1. NaTaOCl4, neutral Ta vacancy (VTa) in a sheet, supercell size: 28 atoms: HSEsol ionization potential 8.40 eV